First-principles data

## Cu3Au-type TiIr3, W atom occupying a Ti lattice site (W_Ti), 1-in-8 replacement
PET-MAD-S 1.6 (machine-learned potential) results
substitution energy: 1.4 eV

## Hf2AsP (R-3m), Ta substituting for Hf, 1 in 32
MACE-MPA-0 (machine-learned potential) results
substitution energy: 1.5 eV

## In2AlBP4 (Amm2), Ga atom occupying an Al lattice site (Ga_Al), 1-in-4 replacement
PET-MAD-S 1.6+D3(BJ) (machine-learned potential) results
substitution energy: 0.4 eV

## iridium monoboride (P63/mmc), O atom occupying a B lattice site (O_B), 1-in-16 replacement
r²SCAN results
substitution energy: 1.7 eV

## perovskite potassium trifluoronickelate (Pm-3m), In atom occupying a Ni lattice site (In_Ni), 1-in-6 replacement
r²SCAN results
substitution energy: 0.8 eV

## platinum dinitride (Pa-3), Ni atom occupying a N lattice site (Ni_N), 1-in-16 replacement
rMS-RPBEl results
remark: doubtful: it includes the strain energy of another functional's geometry
substitution energy: 3.4 eV

## Ga3AlNP3 (Pmm2), In atom occupying an Al lattice site (In_Al), 1-in-4 replacement
MS0 results
remark: doubtful: it includes the strain energy of another functional's geometry
substitution energy: 1.5 eV

## Mg3CuAl3Ge2 (P31m), Ni substituting for Ge, 1 in 6
r2SCAN-L results
remark: doubtful: it includes the strain energy of another functional's geometry
substitution energy: -0.4 eV

## MAX-phase V2GaC, Al atom occupying a Ga lattice site (Al_Ga), 1-in-8 replacement
r2SCAN+SOC results
substitution energy: 0.0 eV

## Hf2Cr3Al (R-3m), Ge atom occupying an Al lattice site (Ge_Al), 1-in-4 replacement
r2SCAN+SOC results
substitution energy: -0.6 eV

## PtTiNb2S8 (P3m1), Hf atom occupying a Nb lattice site (Hf_Nb) (site 2 of 2), 1-in-8 replacement
PET-MAD-S 1.6 (machine-learned potential) results
remark: doubtful: it includes the strain energy of another functional's geometry
substitution energy: -1.6 eV

## ordered Mg0.125Cd0.875Se0.375Te0.625 (Cm), Sb atom occupying a Se lattice site (Sb_Se) (site 1 of 2), 1-in-6 replacement
HSE06 results
substitution energy: 2.5 eV

## BaTiAs2O8 (P-3), N substituting for O (4-fold site), 1 in 24
r²SCAN results
substitution energy: 5.3 eV

## TaNbMoRh (F-43m), Au atom occupying a Rh lattice site (Au_Rh), 1-in-8 replacement
MS-B86bl results
remark: doubtful: it includes the strain energy of another functional's geometry
substitution energy: 1.2 eV

## silicon dioxide (P1), Fe atom occupying a Si lattice site (Fe_Si) (site 4 of 4), 1-in-8 replacement
LDA results
remark: doubtful: it includes the strain energy of another functional's geometry
substitution energy: 6.7 eV

## perovskite lanthanum lutetium oxide, Hf atom occupying a La lattice site (Hf_La), 1-in-8 replacement
HSE06 results
substitution energy: 3.2 eV